Calculated properties

- Ge3 N3 Y1 (space group P-3m1): r²SCAN volume 16.0 Å³ per atom
- Cd4 Cu4 Fe3 Mn1 O20 Sn4 (space group Pmm2): r²SCAN+U volume 12.8 Å³ per atom
- H1 Mn2 O8 Rh3 (space group Cm): r²SCAN volume 10.1 Å³ per atom
- Au2Hf2O5 (space group P2/m): r²SCAN volume 14.1 Å³ per atom
- Mo2 Se1 Te3 (space group P3m1): r²SCAN+rVV10 volume 24.3 Å³ per atom
- SrFe4Si2P2 (space group I4/mmm): r²SCAN volume 14.0 Å³ per atom
- Mo2 O6 Zn1 (space group P1): r²SCAN volume 12.0 Å³ per atom
- F3 K3 O4 Tc2 (space group I4/mmm): r²SCAN volume 13.9 Å³ per atom
- C2 S1 Ti5 (space group C2/m): r²SCAN volume 13.0 Å³ per atom
- Al1 Cr2 (space group P-3m1): r²SCAN+rVV10 volume 13.3 Å³ per atom
- Ga1 Si2 (space group R-3m): r²SCAN volume 20.1 Å³ per atom
- Au2 Ga2 O4 Si1 (space group P21/c): r²SCAN volume 14.7 Å³ per atom
- ZnSi2O5 (space group P21): r²SCAN volume 13.3 Å³ per atom
- AgZnBSe3 (space group Cc): r²SCAN+rVV10 volume 19.5 Å³ per atom
- Cl6 I6 K2 Pt3 Ti1 (space group C2/m): r²SCAN volume 32.2 Å³ per atom
- Au2 O3 S1 Se3 (space group P21): r²SCAN+rVV10 volume 19.9 Å³ per atom
- Bi2SnO6 (space group Pna21): r²SCAN volume 13.8 Å³ per atom
- O1 S4 Sn1 Sr3 (space group P63/mmc): r²SCAN volume 24.7 Å³ per atom
- K2 O1 Pr2 Sb2 (space group I4/mmm): r²SCAN volume 32.4 Å³ per atom
- Be9BO9N (space group Cm): r²SCAN volume 6.8 Å³ per atom
- S17 Se13 W9 (space group P1): r²SCAN+rVV10 volume 22.7 Å³ per atom
- Ni1 O3 Sr1 Zn1 (space group Pmmn): r²SCAN+U volume 11.9 Å³ per atom
- Al1 O4 Sb1 (space group P2/c), without spin polarization: r²SCAN+rVV10 volume 9.9 Å³ per atom
- O2 Sn3 (space group P2/m): r²SCAN+rVV10 volume 18.1 Å³ per atom